Simulation summary

According to RPBE//r2SCAN+rVV10, the reaction O-H* + O-SnBr3* → (O)2SnBr2* + HBr (later ligand exchange; following O-H* + SnBr4 → O-SnBr3* + HBr; the grafted Sn is bonded to one O of the surface) on amorphous SiO$_{2}$ with 4.1 OH groups per square nanometer (1.45 nm² surface cell) (remark: not checked against measurements; one patch of a glass that a learned potential made) has a reaction energy to the separated products of 1.00 eV, a reaction energy to the adsorbed products, before desorption of 1.10 eV and a desorption energy E$_{des}$ (gaseous product) of -0.10 eV.

According to rev-vdW-DF2, the splitting of H$_{2}$* into 2 H* on Al-terminated RuAl(100) with Cl precoverage of 5.6 per nm² (surface cell area 1.07 nm²) (remark: not checked against measurements; the search may have missed a lower arrangement of the layer) has a ΔE of reaction with adsorbates at infinite separation of -0.49 eV.

According to rev-vdW-DF2, CH$_{3}$OH* dissociation to CH$_{3}$* + OH* on Ru(0001) with 2.5 acac/nm² preadsorbed (1.59 nm² cell, acac: acetylacetonate) (remark: not checked against measurements) has a ΔE of reaction with adsorbates at infinite separation of -0.99 eV.

At the RPBE//rev-vdW-DF2 level, the reaction Al(iPr-amd)(C2H5)* → Al(iPr-amd)* + C2H5* on Al/Cu-terminated η2-CuAl(001) (axes b < c < a) (iPr-amd: N,N'-diisopropylacetamidinate) (remark: this method puts whole depositions too far uphill) shows a ΔE of reaction with adsorbates at infinite separation of 0.13 eV.

At the optB88-vdW//rev-vdW-DF2 level, the reaction ZrBr$_{4}$* → ZrBr$_{3}$* + Br* on Al-terminated D023-ZrAl$_{3}$(110) (remark: this method puts whole depositions too far uphill) shows a ΔE of reaction with adsorbates at infinite separation of 0.33 eV.

According to optB88-vdW//rev-vdW-DF2, MoF$_{5}$* + Si* → MoF$_{4}$* + SiF* on Si-terminated Mo$_{5}$Si$_{3}$(110) (remark: this method puts whole depositions too far uphill) has a ΔE of reaction with adsorbates at infinite separation of -0.71 eV.

At the RPBE//r2SCAN+rVV10 level, the reaction O-H* + O-SiCl3* → (O)2SiCl2* + HCl (later ligand exchange; following O-H* + SiCl4 → O-SiCl3* + HCl; the grafted Si is bonded to one O of the surface) on hydroxyl-terminated α-Al$_{2}$O$_{3}$(0001), 15.3 bridging OH per nm² (1.37 nm² surface cell) (remark: not checked against measurements) shows a reaction energy to the separated products at the best site found of 0.24 eV.

According to RPBE//r2SCAN+rVV10, the etch step (*Sb)2GaF → the surface without it + GaF(g) (GaF leaving; once the site has reacted with 1 HF) on pristine GaSb(110) surface (1.58 nm² surface cell) (remark: not checked against measurements) has a reaction energy to the separated products of 0.69 eV and a desorption energy of the product molecule of 0.40 eV.

According to optB88-vdW//rev-vdW-DF2, CH$_{2}$NH$_{2}$(a) → CH$_{2}$(a) + NH$_{2}$(a) at the Al-terminated Ni$_{2}$Al$_{3}$(10$\bar{1}$1) surface (remark: not checked against measurements) has a ΔE of reaction with adsorbates at infinite separation of -1.16 eV.

At the RPBE//r2SCAN+rVV10 level, the reaction N-H* + N-Al(NH2)2* → (N)2Al(NH2)* + NH3 (condensation; following N-H* + AlMe3 → N-AlMe2* + CH4 and then N-AlMe2* + NH3 → N-AlMe(NH2)* + CH4 and then N-AlMe(NH2)* + NH3 → N-Al(NH2)2* + CH4; the grafted Al is bonded to one N and one NH2 of the surface) on (10$\bar{1}$0) surface of AlN with one NH$_{2}$ group on each outermost aluminum atom and one hydrogen atom on each outermost nitrogen atom (0.93 nm² supercell) (remark: not checked against measurements) shows a reaction energy to the separated products, at the best site found of 0.86 eV.

At the RPBE//r2SCAN+rVV10 level, the reaction O-H* + O-HfCl3* → (O)2HfCl2* + HCl (later ligand exchange; following O-H* + HfCl4 → O-HfCl3* + HCl; the grafted Hf is bonded to two O and one OH of the surface) on amorphous Ta$_{2}$O$_{5}$ with 4.7 OH groups per square nanometer (1.27 nm² surface cell) (remark: not checked against measurements; may be largely strain; one patch of a glass that a learned potential made) shows a reaction energy to the separated products of 0.18 eV, a reaction energy to the adsorbed products, before desorption of 0.35 eV and a desorption energy E$_{des}$ (gaseous product) of -0.17 eV.

According to rev-vdW-DF2, the reaction Pt(MeCp)(CH3)3* → Pt(cyclo[C(CH2)CHCHCHCH])(CH3)3* + H* on Pt(111) (remark: this method puts whole depositions too far uphill; an adsorbate's ring lies on the surface, and has nearly left its metal) has a ΔE of reaction with adsorbates at infinite separation of -1.36 eV.

At the optB88-vdW//rev-vdW-DF2 level, the decomposition of surface-bound H$_{2}$O to surface-bound OH and H on Mo(321) with 7.2 coadsorbed Cl atoms per nm² (surface cell area 1.11 nm²) (remark: not checked against measurements) shows a ΔE of reaction with adsorbates at infinite separation of -1.27 eV.

According to PBE0-D3(BJ) on r2SCAN+rVV10 geometries, the reaction B-N + CH3OH → B-OCH3 + H-N of one molecule with one B-N bond in amorphous SiBCN with 8 at.% H (Si$_{28}$B$_{24}$N$_{54}$C$_{8}$H$_{10}$ model) (minimum from a search over such bonds) (remark: the same calculation in r2SCAN+rVV10 missed its lab check on reaction energies; the glass is a bond-switching model; this glass's gap and easiest reactions may be those of defects; the attacked bond doesn't fully break) has a reaction energy relative to the gas-phase molecule and the pristine glass (negative = exothermic) of -2.61 eV.

According to optB88-vdW//rev-vdW-DF2, the reaction Si$_{2}$H$_{6}$* → 2 SiH$_{3}$* on Si-terminated NiSi$_{2}$(111) precovered with 5.2 CH$_{2}$CHCH$_{2}$ per nm² (surface cell area 1.15 nm²) (remark: not checked against measurements; the surface itself rearranges; the layer rearranges into a lower form than its reference; the layer has a lower arrangement that the search missed; the search may have missed a lower arrangement of the layer) has a ΔE of reaction with adsorbates at infinite separation of 0.23 eV.

At the rev-vdW-DF2//r2SCAN+rVV10 level, the reaction O-H* + (O)2GaMe* → (O)3Ga* + CH4 (later ligand exchange; following O-H* + GaMe3 → O-GaMe2* + CH4 and then O-H* + O-GaMe2* → (O)2GaMe* + CH4; the grafted Ga is bonded to three O of the surface) on hydroxylated monoclinic HfO2(001), with 7.6 bridging OH per nm² (1.06 nm² cell) (remark: not checked against measurements; may be largely strain) shows a reaction energy to the separated products of 1.56 eV, a reaction energy to the adsorbed products, before desorption of 1.41 eV and a desorption energy of the gaseous byproduct of 0.14 eV.

At the rev-vdW-DF2 level, the reaction CO* → C* + O* on Ru/Si-terminated CsCl-type RuSi(110) precovered with 14.4 Si per nm² (surface cell area 0.97 nm²) (remark: not checked against measurements; an adsorbed state may be short-lived; the surface itself rearranges) shows a ΔE of reaction with adsorbates at infinite separation of -2.07 eV.

According to r2SCAN+rVV10//rev-vdW-DF2, the surface reaction Ti(CH3)Cl3* + AlCl2* ⟶ Ti(CH3)Cl2* + AlCl3* on the Al-terminated Al3Ti(110) slab (remark: this method puts whole depositions too far uphill; may include the slab's own magnetism) has a ΔE of reaction with adsorbates at infinite separation of 0.06 eV.

At the r2SCAN+rVV10//rev-vdW-DF2 level, CHCHC* scission to CHCC* + H* on Si-terminated ZrSi$_{2}$ (021) (axis convention c < a < b) (remark: not checked against measurements) shows a ΔE of reaction with adsorbates at infinite separation of 0.15 eV.

At the RPBE//r2SCAN+rVV10 level, the reaction Cl* + H* → HCl(g) (recombinative desorption) at the two atoms of one dimer (Ga-Cl and As-H) on otherwise clean c(4×4)α-reconstructed GaAs(001) (site: central dimer of a block, cell area: 1.28 nm²) (remark: not checked against measurements) shows a reaction energy to the separated products of 0.62 eV, a reaction energy to the adsorbed products, before desorption of 0.65 eV and a desorption energy E$_{des}$ (gaseous product) of -0.03 eV.

At the HSE06-D3(BJ)//r2SCAN+rVV10 level, the reaction N-H* + N-Mg(C5H5)* → (N)2Mg* + CpH (later ligand exchange; following N-H* + MgCp2 → N-Mg(C5H5)* + CpH; the grafted Mg is bonded to one N and two NH2 of the surface) on β-Si3N4(0001) with 6.0 NH2 and 6.0 NH per nm² (1.50 nm² cell) (remark: not checked against measurements) shows a reaction energy to the separated products of 1.94 eV, a reaction energy to the adsorbed products, before desorption of 1.31 eV and a desorption energy of the gaseous byproduct of 0.63 eV.

According to r2SCAN on r2SCAN+rVV10 geometries, the reaction Si-C + HCl → Si-Cl + H-C of one molecule with one Si-C bond in H-free amorphous silicon oxycarbide with 9 at.% C (Si$_{42}$C$_{10}$O$_{64}$ model) (one 1.88-Å bond, selected as giving a low product energy, whose attacked Si carries 3 O and 1 C and whose leaving C carries 4 Si, set at 108°, 110° and 128° to the bond) (remark: the same calculation in r2SCAN+rVV10 missed its lab check on reaction energies; the glass is a bond-switching model) has a reaction energy relative to the gas-phase molecule and the pristine glass (negative = exothermic) of -1.60 eV.

According to r2SCAN+rVV10, the reaction Si-N + H2 → Si-H + H-N of one molecule with one Si-N bond in amorphous-phase Hf$_{2}$Si$_{2}$O$_{5}$N$_{2}$ (minimum from a search over such bonds) (remark: this method missed its lab check on reaction energies; a learned potential made the glass; the search is unsure in glasses with a metal) has a reaction energy relative to the gas-phase molecule and the pristine glass (negative = exothermic) of -1.25 eV.

At the rev-vdW-DF2 level, the reaction Hf(MeCp)2* → Hf(MeCp)* + (MeCp)* on Si-terminated HfSi(210) (axes b < c < a) (remark: this method puts whole depositions too far uphill) shows a ΔE of reaction with adsorbates at infinite separation of -0.14 eV.

At the RPBE//rev-vdW-DF2 level, the reaction NiCp(NO)* → Ni(Cp)* + NO* on Al-terminated NiAl(100) (remark: this method puts whole depositions too far uphill; an adsorbate's ring lies on the surface, and has nearly left its metal) shows a ΔE of reaction with adsorbates at infinite separation of -1.86 eV.

At the rev-vdW-DF2 level, the reaction WCl5* + Si* → WCl4* + SiCl* on Si-terminated tetragonal WSi2(112) precovered with 14.5 Si per nm² (1.24 nm² cell) (remark: this method puts whole depositions too far uphill; the surface itself rearranges; an adsorbed state may be short-lived; the layer rearranges into a lower form than its reference; the search may have missed a lower arrangement of the layer) shows a ΔE of reaction with adsorbates at infinite separation of -0.65 eV.

At the RPBE//rev-vdW-DF2 level, the transfer of H from Ta(N(CH$_{3}$)$_{2}$)4(NH$_{3}$)* to the surface, giving Ta(N(CH$_{3}$)$_{2}$)4(NH$_{2}$)* and H*, on N-terminated ε-TaN(10$\bar{1}$1) (remark: this method puts whole depositions too far uphill) shows a ΔE of reaction with adsorbates at infinite separation of -1.49 eV.

At the r2SCAN+rVV10 level, the reaction CoCp(CO)2 → Co(C5H5)(CO)* + CO* (dissociative adsorption) on pristine Cu(100) surface (1.01 nm² surface cell) (remark: not checked against measurements) shows an E$_{rxn}$ (product vs. separated reactants) of -2.01 eV.

According to optB88-vdW//rev-vdW-DF2, dissociation of adsorbed HI into adsorbed H and I on Si-terminated CoSi$_{2}$(111) precovered with 7.2 I per nm² (surface cell area 1.12 nm²) (remark: not checked against measurements) has a ΔE of reaction with adsorbates at infinite separation of -0.57 eV.

According to r2SCAN+rVV10//rev-vdW-DF2, Ti–ligand bond scission on Si/Ti-terminated Ti$_{5}$Si$_{3}$(0001) (Ti(cyclo[CCHCHCHCHCH])* → Ti* + cyclo[CCHCHCHCHCH]*) (remark: this method puts whole depositions too far uphill; run without spin, with rev-vdW-DF2's change with spin added; the program warned about an electronic state) has a ΔE of reaction with adsorbates at infinite separation of 0.39 eV.

According to HSE06-D3(BJ)//r2SCAN+rVV10, the reaction GaCl3(g) + NH2* → NH(GaCl2)* + HCl(g) (exchange with a surface group; the two bonds swap partners) at a surface In atom on otherwise H-terminated InN(0001) (θ_H = 0.75 ML, neighbouring In site occupied by H, cell area 1.30 nm²) (remark: not checked against measurements; other bonds change too; the surface rearranged as it relaxed) has a reaction energy ΔE, separated reactants → separated products of -0.38 eV, a reaction energy from separated reactants to adsorbed products, before desorption of -0.65 eV and a desorption energy E$_{des}$ (gaseous product) of 0.27 eV.

At the rev-vdW-DF2 level, the reaction Rh(acac)(cod)* → Rh(cyclo[CH2CH2CHCHCH2CHCHCH])(acac)* + H* on Rh(100) (acac: acetylacetonate, cod: 1,5-cyclooctadiene) (remark: this method puts whole depositions too far uphill) shows a ΔE of reaction with adsorbates at infinite separation of -0.25 eV.